- Rb2Cu2ZrTe4 (010) surface (C222): r²SCAN+rVV10 (remark: may be polar) E_surf 0.8 J/m2